Q: What does r²SCAN give for Sn₈Ti₁₃N₇ (R3̄m, #166)?
A: The volume is 14.9 Å3/atom.

Q: What does DD-RSH-CAM with spin-orbit coupling give for Sc4Se3SCl4 (Pm)?
A: The computed energy gap is 3.85 eV.

Q: What does r²SCAN give for Co₆Hf₄Sc₃ (P4/m, #83)?
A: The largest atomic magnetic moment is 1.39 Bohr magnetons, the magnetisation μ0M is 0.24 T, the abs(P(EF)) is 52 % and the energy of the lowest non-ferromagnetic order relative to the ferromagnetic state is 49 meV per magnetic atom.

Task: estimate the r²SCAN result for the (105) surface of MgTi4N5 (Immm).
Answer: surface energy 1.40 J/m^2

Task: estimate the HSE06 result for Y7Cu16GaO32 (P2).
Answer: density ρ 6.17 g/cm³

Task: estimate the HSE06 result for BiCsO₂ (C2/c, #15).
Answer: formation energy per atom -1.28 eV per atom

Task: estimate the r2SCAN+rVV10 result for AsS₇ (P1, #1).
Answer: volume 26.5 Å3/atom

Task: estimate the r²SCAN result for Ni₈TaZr₇As₈ (Pm, #6).
Answer: density ρ 8.64 g/cm³, atomisation energy per atom 5.39 eV per atom and density of states at the Fermi energy 0.417 per eV per atom

Task: estimate the PBEsol result for Er15Lu48Si (P-6m2).
Answer: volume 27.5 Å3/atom

Q: What does r²SCAN give for the (02-1) surface of Mg5PtV12O36 (P-1) (remark: may be polar)?
A: The surface energy is 0.89 J/m^2.

Q: What does r2SCAN+rVV10 give for GaAuS₂ (Ibam, #72)?
A: The modulus of rigidity (G) is 18 GPa and the Young's modulus of elasticity is 47 GPa.

Task: estimate the r²SCAN result for Co₁₆Mn₇ReSi₈ (Fm3̄m, #225).
Answer: volume 11.1 Å3/atom

Q: What does r²SCAN give for Re₂Ta₃ (I4/mmm, #139) (without spin polarization)?
A: The formation energy per atom is -0.46 eV per atom.

Q: What does derived from HSE06, and from the study of doping limits (r2SCAN, against HSE06's band edges) give for AlSi₂₃C₂₃N (Pm, #6)?
A: The width of the Fermi-level window between the doping limits is 1.03 eV.

Task: estimate the r²SCAN result for In₂ScO₂ (R3̄m, #166).
Answer: modulus of rigidity (G) 29 GPa and Young's modulus of elasticity 75 GPa

Q: What does r2SCAN+U give for K₂CuV₂O₈ (P2₁, #4) (remark: the magnetic order is undecided)?
A: The magnetic moment is 0.08 μB/atom.

Task: estimate the r2SCAN's bands with HSE06's correction to the gap (without spin-orbit coupling) result for BeGeN₂ (P2₁, #4) (temperature: 300, carriers: holes, doping: 18).
Answer: computed E_CBM − E_VBM of the bands used 5.04 eV

Task: estimate the r²SCAN result for NbHfSi₂SbS (P4/nmm, #129).
Answer: mean specific surface energy of the Wulff polyhedron 0.96 J/m^2, percentage of total facet area from the dominant form in the equilibrium morphology 53 %, degree of flatness of the equilibrium particle shape 2.56, elongation of the Wulff shape 1, sphericity of the equilibrium crystal shape 0.80 and formation energy of a 5 nm nanoparticle -0.682 eV per atom

Task: estimate the r2SCAN+rVV10 result for LiMgAl2SbTe3 (Cm).
Answer: density ρ 4.02 g/cm³, energy relative to the most stable decomposition products 31 meV atom⁻¹ and atomisation energy per atom 3.35 eV per atom

Task: estimate the HSE06 with spin-orbit coupling result for Pb₂CaS₃ (Immm, #71).
Answer: computed energy gap 1.27 eV

Q: What does r²SCAN give for neutral V(Ca) in HgRh₂Ca₂ (Immm, #71)?
A: The net magnetic moment of the vacancy supercell relative to the pristine supercell is -2.46 Bohr magnetons.

Task: estimate the HSE06 result for RaBa(O2)2 (P21/m).
Answer: computed energy gap 5.17 eV

Task: estimate the r²SCAN result for a (031)-oriented surface of FeMnZr (Imma, #74).
Answer: work function 3.62 eV

Q: What does r2SCAN+U give for Cu₂BaO₄ (P4/mnc, #128)?
A: The volume is 15.7 Å3/atom.